First-principles data

With DFT (LDA), we obtain for an atomically thin sheet of SnMo3Te8 (remark: doubtful) a work function φ of 4.77 eV.
With DFT-r2SCAN, we obtain for Ti3ZrO8 in C2/m a computed direct band gap of 2.431 eV.
With DFT-PBE, we obtain for Hg4SSeTe2 in P2/m an average Hg-site bond length (6 nearest neighbors) of 2.966 Å.
Calculations on WNbAsP3 in Cm (external pressure of 16 GPa) with DFT-PBEsol yield a largest W–ligand distance in the first coordination shell of 2.629 Å and a relative volume change of -7.510 %.
With PET-MAD-S 1.6+D3(BJ) (machine-learned potential), we obtain for selenium disulfide in C2 (external pressure of 1 GPa) a cell volume per atom of 23.9 A^3/atom.
With PET-OMat-S (machine-learned potential), we obtain for FeNi2Pt in Pmmm (remark: without LO-TO splitting) a maximum zone-center phonon frequency (no LO-TO splitting) of 244 cm⁻¹.
Calculations on Mg6SeTe5 in Cmmm ((001) biaxial strain, ε = +1.6%) with DFT-r2SCAN yield a strain energy per atom of 3.929 meV per atom and an average in-plane normal stress (+ tensile, − compressive) of 1.488 GPa.
Calculations on a sheet of Sb3GaSe4Te2 (+6% biaxial strain in its plane) with PET-OMAD-S+D3(BJ) (machine-learned potential) yield a lowest optical-branch frequency at the BZ center (negative for an imaginary mode) of 29.80 cm⁻¹.
Calculations on W3Nb2C2N3 in P-6m2 with RPBE (remark: doubtful: it includes the strain energy of another functional's geometry) yield a formation energy per atom of -0.36 eV atom⁻¹.
Calculations on Zr2TaNbSi4 in P2/m (+2% biaxial strain in the (100) plane, other dimensions held) with PET-OMAD-S (machine-learned potential) yield a strain energy per atom of 11.54 meV per atom and an average in-plane normal stress (+ tensile, − compressive) of 5.134 GPa.
With GFN1-xTB (tight binding), we obtain for ReMo3S5Se3 in P3m1 (+1.2% strain applied along the [11-20] axis) (remark: doubtful: it relaxed to a cell whose proportions differ from the given one's by over 8%) a cell volume per atom of 18.6 A^3/atom.
With rev-vdW-DF2, we obtain for PbCdPCl in P3m1 a density of states within about 0.2 eV of the Fermi energy of 0.248 states/eV per atom.
Calculations on hcp Ge in P63/mmc with DFT-r2SCAN yield a computed electronic band gap of 0.00 eV.
With B3LYP, we obtain for rhombohedral BTO (external pressure of 10 GPa) a computed electronic band gap of 3.82 eV. As measured, BaTiO3 (P4mm) at ambient pressure has a band gap of 3.1 eV (single crystal).
Calculations on Gd2MgGe2 in P4/mbm (under uniaxial strain of +1.5% in the [001] direction, other dimensions fixed) with DFT-PBE (remark: doubtful) yield a density of states within about 0.2 eV of the Fermi energy of 0.355 states/eV per atom and a spin polarization ratio near the Fermi energy of -6.40 %.
With DFT-PBE, we obtain for NiPtSi2 in Pmc21 ((100) biaxial strain, ε = -1.5%) a cell volume per atom of 13.6 A^3/atom.
Calculations on Co2CuO3 in I4/mmm with DFT-PBE (remark: not the ground state) yield a cell volume per atom of 9.8 A^3/atom.
With DFT-PBE, we obtain for Ni2Pd2Rh3 in R3m a net spin moment of 0.27 Bohr magnetons per atom.
With DFT-PBE, we obtain for magnesium sulfide in P63mc a mass density of 2.030 g cm⁻³, an average nearest-neighbour interatomic distance of 2.464 Å, a unit-cell edge length a of 4.030 Å, a c-axis length of 26.22 Å and an average Mg-site bond length (4 nearest neighbors) of 2.465 Å. Measurements on MgS (Fm-3m) find a density of 2.68 g/cm³ (pycnometry).
With DFT-r2SCAN, we obtain for Ti2CaBaO6 in P4/mmm (remark: doubtful: it includes the strain energy of another functional's geometry) a formation energy per atom of -3.40 eV atom⁻¹.
Calculations on TiSi2O6 in C222 (external pressure of 6 GPa) with GLLB-SC yield a computed electronic band gap of 7.09 eV.
Calculations on HgZnSTe in R3m (+1.5% uniaxial strain along [11-20], other dimensions held) with Stillinger-Weber (force field) yield a strain energy per atom of 1.940 meV per atom and a uniaxial stress (+ tensile, − compressive) of 1.537 GPa.
Calculations on Cu4AuY in F-43m with DFT-PBE yield a density of states within about 0.2 eV of the Fermi energy of 0.562 states/eV per atom.
With DFT (LDA), we obtain for ZrHfIn2Si2 in P-3m1 a density of states within about 0.2 eV of the Fermi energy of 0.760 states/eV per atom.
With DFT-PBEsol, we obtain for aluminum tantalate in P2/c a formation energy per atom of -3.03 eV atom⁻¹.
Calculations on GaIn2Sb2As in Imm2 with MACE-MPA-0 (machine-learned potential) yield a formation energy per atom of -0.15 eV atom⁻¹.
With DFT-PBE, we obtain for Rh12Fe2Dy5C10 in Fmmm a cell volume per atom of 12.8 A^3/atom.
With DFT-PBE, we obtain for GaInPSb in P3m1 ((0001) biaxial strain, ε = +1.2%) a strain energy per atom of 2.803 meV per atom and an average in-plane normal stress (+ tensile, − compressive) of 1.365 GPa.
With DFT-PBEsol, we obtain for MoWN in Imma a cell volume per atom of 11.9 A^3/atom.
With PBE+D3(BJ), we obtain for W4SSe7 in P3m1 a cell volume per atom of 19.5 A^3/atom.
Calculations on MgPbSeTe in R3m with DFT-PBE yield a directionally averaged hole effective mass (harmonic mean) of 0.271 m_0, a modulus of rigidity (Hill average) of 23.34 GPa, a polycrystalline Young's modulus (Hill) of 59.80 GPa, an elastic constant C11 of 75.06 GPa and an elastic constant C12 of 30.09 GPa.
Calculations on Ga3LiNa2S3Se3 in P31m (P31m chemical order, 33% hetero-pairs) with SevenNet-l3i5 (machine-learned potential) yield a formation energy per atom of -0.77 eV atom⁻¹.